CaGeSe2 (space group Pm, monoclinic) was studied in r2SCAN, where its ΔE_f equals -1.24 eV/atom. Li2TeS3(100) surface (space group P21/c, monoclinic) was studied in r2SCAN+rVV10, where its surface energy σ equals 0.28 J/m2. SrS2 (space group I4/mcm, tetragonal) was studied in r2SCAN+rVV10, where its D_calc equals 3.55 g/cm^3, its decomposition energy (negative if stable) equals 4 meV atom⁻¹ and its cohesive energy of the solid equals 4.35 eV/atom. Within r2SCAN+U, Co2V2O7 (space group P21/c) is found to have a net magnetic moment μ of 0.00 μB per atom. Ca2Rh3P3 (space group Immm, orthorhombic) was studied in r2SCAN, where its ΔE_f equals -1.09 eV/atom. Ca3Zr4V(AsO4)8 (space group Fmm2, orthorhombic) was studied in B3LYP, where its ΔE_f equals -2.26 eV/atom. Within r2SCAN+rVV10, InGaS3 (space group P61, hexagonal) is found to have a modulus of rigidity (G) of 20 GPa and a Young's modulus of elasticity of 50 GPa. RbHfF5 (space group Cmce) was studied in a fit to the RPA's screening (on r2SCAN's bands), where its range-separation parameter of the model dielectric function equals 1.43 Å⁻¹. The (01-15) surface of K3MnCrO8 (space group R3m) (no spin) was studied in r2SCAN, where its surface energy σ equals 0.28 J/m2. Within r2SCAN+rVV10, the (010) surface of ThWB4 (space group Cmmm) is found to have a surface energy σ of 2.64 J/m2. HfZr31Ga16 (space group Fmm2, orthorhombic) was studied in r2SCAN, where its computed band gap E_g equals 0.00 eV. Within r2SCAN, ScMn2Al5 (space group I4/mmm) is found to have an atomic volume of 15.5 A^3/atom.